Compound; Symmetry; System; Theory; V/N [Å^3/atom]
trigonal Ir2TlPb2; P-3m1; -1.2% uniaxial strain along [0001]; GGA-PBEsol; 21.3